At the r²SCAN level, NaCuIn₂Se₄ [#40] shows a volume of 27.5 Å³ per atom.